First-principles data

With HISS, we obtain for interstitial N in monoclinic HfO2 (P21/c) (net spin 0 μB at charge +1 and 1 μB at charge 0, in a metastable form at charge 0) (remark: depends on the cell's size) a ΔQ in the one-dimensional configuration coordinate diagram (+1/0) of 2.31 amu^½ Å and a max. atomic displacement, +1/0 of 0.19 Å.
Calculations on a complex of substitutional Pt and substitutional Sn in elemental silicon-I (net spin 1 μB at charge +1 and 0 μB at charge 0) with DD-r2SCAN (remark: the spin is unsure) yield a ΔQ in the one-dimensional configuration coordinate diagram (+1/0) of 2.33 amu^½ Å and a max. atomic displacement, +1/0 of 0.11 Å.